Calculated properties

An ultrathin sheet of W2HfS3Se3 (isotropic in-plane strain of +1%) was studied in HSE06@PBE, where its electron affinity equals 5.12 eV.

An ultrathin sheet of Sn2Ge2P2IBr was studied in PBEsol (remark: doubtful), where its electron affinity equals 4.34 eV.

An ultrathin sheet of SnTiHf2S8 was studied in r2SCAN, where its electron affinity equals 5.75 eV.

A sheet of BiVBr6 (+3% uniaxial strain along a shortest lattice vector) was studied in WC, where its electron affinity equals 5.73 eV.

Within PBEsol, an ultrathin sheet of ScSbSe2Te (remark: doubtful) is found to have an electron affinity of 4.08 eV.

Within PBEsol, a sheet of HgPSeS2 is found to have an electron affinity of 4.25 eV.

An ultrathin sheet of BN (isotropic in-plane strain of +3%) was studied in rev-vdW-DF2, where its electron affinity equals 1.73 eV.

Within PBE, an ultrathin sheet of NbNaCl6 is found to have an electron affinity of 5.30 eV.

Within r2SCAN+D3(BJ), an ultrathin sheet of Sb2STe2 (isotropic in-plane strain of +1.5%) (remark: doubtful) is found to have an electron affinity of 4.16 eV.

Within HSE06@PBE, an ultrathin sheet of MoWS4 (uniaxial Δa/a0 = +3.2% at fixed transverse dimensions, with a the shortest lattice vector) is found to have an electron affinity of 3.87 eV.

Within HSE06@PBE, a sheet of BiCl3 is found to have an electron affinity of 3.99 eV.

A sheet of In5GaSe6 was studied in r2SCAN (remark: doubtful), where its electron affinity equals 4.21 eV.

An ultrathin sheet of Bi3SbTe6 (isotropic in-plane strain of -1.5%) was studied in PBE+D3(BJ) (remark: doubtful), where its electron affinity equals 3.29 eV.

An ultrathin sheet of PtZrS4 (in-plane uniaxial ε = +2%, ⊥ shortest lattice translation, other dimensions kept constant) was studied in LDA, where its electron affinity equals 5.49 eV.

Within RPBE+U, an ultrathin sheet of CoSr2O2I2 (remark: doubtful) is found to have an electron affinity of 3.88 eV.

Within HSE06@PBE, a sheet of BAs is found to have an electron affinity of 3.92 eV.